According to AM05, KCdSb in P4/nmm (-0.75% uniaxial strain along [110]) has a calculated band gap of 0.00 eV.
According to PBE+D3(BJ), Na₄O₄Pb in No. 2 (fixed Na₄SnO₄ cell) has a calculated band gap of 1.48 eV.